{"compound": "amorphous HfO2 surface bearing 6.7 OH groups per nm²", "system": "reaction [C6H13S]* + HfCl4 → Cl* + [C6H13S]HfCl3 at a full inhibitor layer of hexanethiol (bound by HexSH + OH* → C6H13S* + H2O; 4.2 per nm²), supercell area of 1.19 nm²", "method": "HSE06-D3(BJ)//r2SCAN+rVV10", "remark": "not checked against measurements; from a constrained structure, not a true saddle; one patch of a glass that a learned potential made; the top may be a constrained point on the way into the layer", "transition-state energy referenced to the reactants at infinite separation [eV]": -0.01}
{"compound": "α-cristobalite SiO2(101) surface with a single-silanol density of 4.9 nm⁻²", "system": "reaction O-Mo(NtBu)2(NMe2)* + H2O → O-Mo(NtBu)2(OH)* + HNMe2 (co-reactant's ligand exchange; following O-H* + Mo(NtBu)2(NMe2)2 → O-Mo(NtBu)2(NMe2)* + HNMe2; the grafted Mo is bonded to one O of the surface), surface supercell of 1.63 nm²", "method": "transition-state theory on ωB97M-V//r2SCAN+rVV10", "remark": "r2SCAN+rVV10 missed its lab check on barriers; the products lie above the transition state", "base-10 logarithm of the per-site rate (s⁻¹, per free site) of barrier crossing from the gas at 1 Torr and 100 °C": 2.7, "base-10 logarithm of the per-site rate (s⁻¹, per free site) of barrier crossing from the gas at 1 Torr and 200 °C": 2.3, "base-10 logarithm of the per-site rate (s⁻¹, per free site) of barrier crossing from the gas at 1 Torr and 300 °C": 2.1, "base-10 logarithm of the per-site rate (s⁻¹, per free site) of barrier crossing from the gas at 1 Torr and 400 °C": 2.0, "log₁₀ of the first-order rate constant for reaction from the adsorbed state, in s⁻¹, at 100 °C": 5.5, "log₁₀ of the first-order rate constant for reaction from the adsorbed state, in s⁻¹, at 200 °C": 6.8}
{"compound": "SiBrI2 on Si-terminated h-MoSi2(10-11)", "method": "rev-vdW-DF2", "remark": "the surface itself rearranges", "net QTAIM charge on the adsorbate [e]": -0.31, "ΔΦ_ads at an area of 1.07 nm² per adsorbate [eV]": -0.28, "maximum harmonic vibrational wavenumber of the adsorbate [1/cm]": 406}
{"compound": "clean Mo(110)", "system": "reaction Ru(tmm)(CO)3 → Ru(tmm)(CO)2* + CO* (Ru(tmm)(CO)3 = tricarbonyl(trimethylenemethane)ruthenium), supercell area of 1.12 nm²", "method": "r2SCAN+rVV10", "Bader net atomic charge of the reacting Ru at the saddle point [e]": 0.35, "Bader net atomic charge of the reacting C at the saddle point [e]": 0.17}
{"compound": "Ge", "space_group": "Fd-3m", "system": "Zn on Ge's site at the 90° Shockley partial, Burgers vector 1/6⟨112⟩, line along ⟨110⟩, glide plane (111), core structure: glide set, with the double-period reconstruction, one defect per 16.1 Å of line", "method": "r²SCAN", "remark": "this method missed its lab check in Si", "defect–dislocation interaction energy, attraction counted as positive, Fermi energy 0.02 eV above the valence band edge [eV]": 0.55, "defect–dislocation interaction energy, attraction counted as positive, Fermi energy 0.24 eV above the valence band edge [eV]": 0.49}
{"compound": "bare TiN(100)", "system": "C atom (bonded to 3 H and C) of intact adsorbed EtOH, coverage 0.86 per nm²", "method": "r2SCAN ΔSCF on r2SCAN+rVV10 geometries", "remark": "not checked against measurements", "initial-state part of the C 1s shift (relative to C bonded to 3 H and C in gaseous EtOH, after adding the adsorbate-free surface's work function) [eV]": 0.58}
{"compound": "breaking of the Ge-Si bond in a cluster model of SiGe, Ge(SiH3)(OH)2-SiH3, on reaction with HF in the aqueous phase", "system": "plus 3 explicit H2O, etchant conc. 1 M, proceeding associatively", "method": "r2SCAN-D4/SMD//B3LYP-D4", "remark": "this method missed its lab check; ωB97M-V's barriers for Ge and SiGe are far above those from measured etch rates", "maximum Gibbs energy rise from the reactants or any minimum to a later transition state at 25 °C [kJ/mol]": 142.8, "log10 of the pseudo-first-order Eyring rate constant per bond in s⁻¹ at 25 °C and 1 mol/L etchant": -12.2}
{"compound": "amorphous InGaZnO4 of low density (5.24 g/cm³)", "system": "Ga atom (bonded to 4 O; 3.97 Å from the defect) at interstitial H (charge -1; as a hydroxyl; nearest metals Zn at 2.5 Å, In at 2.5 Å, In at 2.6 Å, Zn at 2.6 Å and In at 3.6 Å)", "method": "r²SCAN", "remark": "such values missed their lab check; a learned potential made the glass; metals trap two of the electrons, and in HSE06 such forms are almost never as stable as charge +1; includes a lasting rearrangement of the glass", "nuclear quadrupole coupling constant C_Q of ⁷¹Ga [MHz]": -13.7, "quadrupole asymmetry parameter η": 0.71}
{"compound": "amorphous InGaO_x (In/Ga = 1/2)", "system": "Ga atom (with a share of the trapped electrons; neighbours O at 1.84, 1.84 and 1.94 Å; nearest metal In at 2.70 Å; 3.44 Å from the defect) at interstitial H (charge -1; as a hydroxyl; nearest metals In at 2.6 Å, In at 2.8 Å, Ga at 2.9 Å, Ga at 3.0 Å and Ga at 3.4 Å)", "method": "r²SCAN", "remark": "such values missed their lab check; a learned potential made the glass; metals trap two of the electrons, and in HSE06 such forms are almost never as stable as charge +1", "nuclear quadrupole coupling constant C_Q of ⁷¹Ga [MHz]": 14.1, "quadrupole asymmetry parameter η": 0.41}
{"compound": "exchange equilibrium [GeF2(OH)4]^2- + HF <=> [GeF3(OH)3]^2- + H2O in aqueous medium", "method": "PBE0-D3(BJ)/SMD//B3LYP-D4 with 12 explicit outer waters", "remark": "not checked against measurements, and ωB97M-V/SMD's mean absolute error on binding constants is 1.8 log units", "logarithm of the equilibrium constant (log_10 K) at 25 °C": 5.8}
{"compound": "isolated neutral Ba–Au diatomic system", "system": "lowest-energy state found, with respect to the isolated atoms", "method": "scalar-relativistic CCSD(T)", "remark": "not checked against measurements", "two-body interaction energy at 0.45 Å separation [eV]": 6451.6, "two-body interaction energy at 0.5 Å separation [eV]": 4676.6, "two-body interaction energy at 0.6 Å separation [eV]": 2609.1, "two-body interaction energy at 0.7 Å separation [eV]": 1508.6, "two-body interaction energy at 0.8 Å separation [eV]": 915.1, "two-body interaction energy at 0.9 Å separation [eV]": 570.8}
{"compound": "surface reaction cyclo[CCCHCHCHCH](ads) → cyclo[CCCCHCHCH](ads) + H(ads) on Rh(211)", "method": "harmonic transition-state theory on RPBE//rev-vdW-DF2", "log10(k_1/s⁻¹), forward step, T = 200 °C": 3.7, "log10(k_1/s⁻¹), forward step, T = 300 °C": 5.4, "log10(k_1/s⁻¹), forward step, T = 400 °C": 6.6, "log10(k_rev/s⁻¹) at 300 °C, per site at unit coverages": 4.1}
{"compound": "bare W(110)", "system": "reaction [S]* + Mo(PhEt)2 → [S]Mo(PhEt)* + PhEt (Mo(PhEt)2 = bis(ethylbenzene)molybdenum) at a full inhibitor layer of butanethiol (bound by BuSH → C4H9* + S* + ½ H2; 2.7 per nm²), 1.48 nm² cell", "method": "rev-vdW-DF2//r2SCAN+rVV10", "remark": "not checked against measurements; from a constrained structure, not a true saddle", "energy barrier with respect to the adsorbed state [eV]": 2.51}
{"compound": "Langmuir–Hinshelwood step cyclo[C(CHC)CHCHCHCHCH](a) + O(a) → cyclo[C(CC)CHCHCHCHCH](a) + OH(a) over Ru(10-15)", "method": "rev-vdW-DF2", "d_TS(C-H), breaking bond [Å]": 1.50, "transition-state H–O distance for the bond being formed [Å]": 1.19, "magnitude of the TS imaginary frequency with the slab atoms held fixed [1/cm]": 1466, "net atomic Bader charges summed over the adsorbate in the transition state [e]": -1.63, "zero-point vibrational energy correction to the forward reaction barrier [eV]": -0.15}
{"compound": "a-InGaZnO (In:Ga:Zn = 1:2:1)", "system": "O atom (bonded to 2 In and 2 Ga; 3.47 Å from the defect) at an O vacancy holding one H (charge -1; as H on metal; the missing O was bonded to 1 In, 2 Ga and 1 Zn; nearest metals Ga at 1.8 Å, In at 2.0 Å, In at 2.2 Å, Zn at 2.5 Å and In at 3.2 Å)", "method": "LAK on r2SCAN geometries", "remark": "such values missed their lab check; a learned potential made the glass; the structure isn't a minimum in HSE06; metals trap two of the electrons, and in HSE06 such forms are almost never as stable as charge +1; the sign means little, as η is near 1", "¹⁷O C_Q [MHz]": 2.72}
{"compound": "clean Co(0001)", "system": "O atom (in C5MoO5; bonded to C and Mo) of reacted Mo(CO)6 (split into C5MoO5 (on Co) and CO (on Co)), surface coverage 1.19 nm⁻²", "method": "RPBE ΔSCF on r2SCAN+rVV10 geometries", "remark": "not checked against measurements; other products may be lower", "O 1s XPS chemical shift (work function of the adsorbate-free surface added) from O bound to C in gas-phase molybdenum hexacarbonyl [eV]": -3.73}
{"compound": "native oxide of tungsten, modeled as amorphous WO3 with 4.1 OH per nm²", "system": "reaction C2H3O2* + H* → AcOH at a full inhibitor layer of acetic acid (bound by AcOH + OH* → C2H3O2* + H2O; 3.4 per nm²), supercell area of 1.46 nm²", "method": "transition-state theory on optB88-vdW//r2SCAN+rVV10", "remark": "r2SCAN+rVV10 missed its lab check on layers' densities and losses; a higher saddle may lie on the way; one patch of a glass that a learned potential made; the loss may only thin the layer", "log₁₀ of the net reaction rate per surface site (s⁻¹) at 150 °C, side reactions ignored": 1.1, "log₁₀ of the net reaction rate per surface site (s⁻¹) at 250 °C, side reactions ignored": 4.3, "log₁₀ of the net reaction rate per surface site (s⁻¹) at 350 °C, side reactions ignored": 6.3, "log₁₀ of the net reaction rate per surface site (s⁻¹) at 450 °C, side reactions ignored": 7.4}
{"compound": "gas-phase reaction SnF3(OH) → SnF2(OH) + F", "method": "PBE0-D3(BJ)", "r(Sn-F), leaving ligand, reactant geometry [Å]": 1.892, "sum of Wiberg-Mayer bond orders to the leaving ligand": 0.63, "relaxed force constant of the breaking bond [N/m]": 418, "Bader charge of the leaving ligand in the reactant [e]": -0.70, "electronic bond dissociation energy without fragment relaxation [kJ/mol]": 454}
{"compound": "3C-SiC", "space_group": "F-43m", "system": "interstitial Pt", "method": "HSE", "remark": "a lower state may be missing; spin-orbit coupling matters here, and is left out; less sure for a partly filled d or f shell; this method missed its lab check", "(2+/1+) CTL above the VBM [eV]": 0.84, "(2+/1+) CTL below the CBM [eV]": 1.39, "(1+/0) CTL above the VBM [eV]": 1.18, "(1+/0) CTL below the CBM [eV]": 1.05}
{"compound": "α-Al2O3 (0001) (hydroxylated, bridging OH: 15.3 nm⁻²)", "system": "Br atom (bonded to Al; accepting an H bond from O; one of 3 alike) of intact adsorbed AlBr3, surface coverage 0.73 nm⁻²", "method": "PBEsol ΔSCF on r2SCAN+rVV10 geometries", "remark": "not checked against measurements", "ΔBE(Br 3d5/2) vs. Br bonded to Al in AlBr3(g) [eV]": -4.11}
{"compound": "OH-covered wurtzite CoO(0001) (5.7 bridging OH/nm²) as a model for the native oxide on Co", "system": "tricarbonyl(trimethylenemethane)ruthenium adsorbed on a full inhibitor layer of acetylacetone (enol) (bound by Hacac + OH* → C5H7O2* + H2O; 2.8 per nm²), less one molecule per cell,, supercell area of 1.40 nm²", "method": "transition-state theory on HSE06-D3(BJ)//r2SCAN+rVV10", "remark": "not checked against measurements; with estimated vibrations", "Arrhenius activation energy of molecular desorption at 250 °C [eV]": 0.54, "decadic logarithm of the molecular desorption rate constant in s⁻¹ at 150 °C": 11.1, "decadic logarithm of the molecular desorption rate constant in s⁻¹ at 250 °C": 12.3}
{"compound": "zinc-blende gallium monoarsenide", "space_group": "No. 216", "system": "vacancy–H complex (V_As–H_i), charge 0, atom: Ga with 3 As at 2.40 to 2.41 Å, 2.9 Å from the defect", "method": "r²SCAN", "remark": "the vacancy's electrons may be shared out unevenly", "QTAIM atomic charge of Ga in the ground state [e]": 0.62, "change in Ga Bader charge relative to the perfect crystal [e]": -0.05}
{"compound": "borophosphosilicate glass with three B and two P to 14 Si (modelled as Si28B6P4O75)", "system": "reaction Si-O + HF → Si-F + H-O of one molecule with one Si-O bond, at one 1.61 Å bond picked as typical, with the attacked Si bonded to 4 O, and the leaving O to 2 Si at an angle of 137° to the bond", "method": "r2SCAN+rVV10", "remark": "this method missed its lab check on reaction energies; the glass is a bond-switching model", "Gibbs free energy of reaction at 25 °C with each gas at 1 bar [eV]": 0.29, "Gibbs free energy of reaction at 400 °C with each gas at 1 bar [eV]": 0.82, "Gibbs free energy of reaction at 900 °C with each gas at 1 bar [eV]": 1.49}
{"compound": "bond-breaking step that turns adsorbed CH3N(C)CH2CH2NC into adsorbed CH3N(C)CH2CHNC plus hydrogen adatom on Al/Co-terminated CoAl(110)", "method": "r2SCAN+rVV10//rev-vdW-DF2", "remark": "not checked against measurements; the slab's lower magnetic state isn't used", "reaction energy with each species adsorbed separately [eV]": 0.01}
{"compound": "substitutional Al at a top-layer Si site of the Si/Ti-terminated Ti5Si3(0001) surface", "method": "BEEF-vdW on rescaled rev-vdW-DF2 geometries", "remark": "the same calculation in rev-vdW-DF2 missed its lab check on pure metals", "Al-for-Si substitution energy vs. solid aluminum and silicon [eV]": 1.30, "segregation energy E_seg with respect to the same type of site at a depth of 5.1 Å (negative if this site is favoured) [eV]": -0.02}
{"compound": "an isolated pair of neutral Ru and Hg atoms", "system": "lowest electronic state found, spin-unrestricted", "method": "scalar-relativistic Hartree-Fock", "remark": "unlike r2SCAN's", "excess of α over β electrons at an interatomic distance of 0.7 Å": 2, "excess of α over β electrons at an interatomic distance of 0.8 Å": 2, "excess of α over β electrons at an interatomic distance of 1.2 Å": 4, "excess of α over β electrons at an interatomic distance of 1.3 Å": 4, "excess of α over β electrons at an interatomic distance of 1.6 Å": 4, "excess of α over β electrons at an interatomic distance of 1.8 Å": 4}
{"compound": "gas-phase oxidative addition Rh(EtCp)(CO) + Si2H6 → Rh(EtCp)(SiH3)2(CO)", "method": "PW6B95-D3(BJ)//ωB97X-D3(BJ)", "remark": "the same calculation in ωB97M-V missed its lab check on transition metals' reaction enthalpies", "ΔH of reaction at 298 K [kJ/mol]": -252.7}
{"compound": "the reaction TiCl3* → TiCl2* + Cl* on Al-terminated Al3Ti(110)", "method": "r2SCAN+rVV10//rev-vdW-DF2", "remark": "the same calculation in rev-vdW-DF2 missed its lab check; may include the slab's own magnetism", "activation energy from the adsorbed reactant [eV]": 0.37}
{"compound": "wurtzite AlN", "space_group": "P63mc", "system": "Li on Al's site, charge -2, no free-carrier scattering, 1e20 defects/cm³, averaged over directions", "method": "r2SCAN + T-matrix and Boltzmann transport", "remark": "this method missed its lab check on dopants that give free carriers; the defect's scattering is probably a little low", "κ_ph at T = 200 K [W/m·K]": 367, "κ_ph at T = 400 K [W/m·K]": 162, "κ_ph at T = 600 K [W/m·K]": 106}
{"compound": "polar o-phase (Pca21) ZrO2 (010) film with 6 layers of metal ions and vacuum on both sides", "system": "biaxially strained by -3%, bare surfaces, polar axis [001]", "method": "r2SCAN+rVV10", "remark": "not checked against measurements", "average net cation charge from Bader analysis in cation layer 1, counted from the termination with the higher vacuum level [e]": 2.60, "average net cation charge from Bader analysis in cation layer 2, counted from the termination with the higher vacuum level [e]": 2.66, "average net cation charge from Bader analysis in cation layer 3, counted from the termination with the higher vacuum level [e]": 2.66, "average net cation charge from Bader analysis in cation layer 4, counted from the termination with the higher vacuum level [e]": 2.67, "average net cation charge from Bader analysis in cation layer 5, counted from the termination with the higher vacuum level [e]": 2.66, "average net cation charge from Bader analysis in cation layer 6, counted from the termination with the higher vacuum level [e]": 2.60}
{"compound": "an isolated pair of neutral He and Cr atoms", "system": "lowest electronic state found, classical scattering by the repulsive part of the potential, by centre-of-mass energy", "method": "scalar-relativistic MP2", "remark": "not checked against measurements", "transport cross-section σ_tr at E = 100 eV [Å²]": 1.22, "transport cross-section σ_tr at E = 300 eV [Å²]": 0.568, "transport cross-section σ_tr at E = 1000 eV [Å²]": 0.219, "transport cross-section σ_tr at E = 3000 eV [Å²]": 0.0721}
{"compound": "w-AlN with 25% Sc on the cation sublattice, ordered as complete columns parallel to c", "system": "lowest unconstrained ferroelectric switching pathway identified for 48 f.u., Al36Sc12N48 supercell, zero external stress", "method": "GGA-PBEsol", "remark": "not checked against measurements", "polarization switching barrier [meV per formula unit]": 73.3}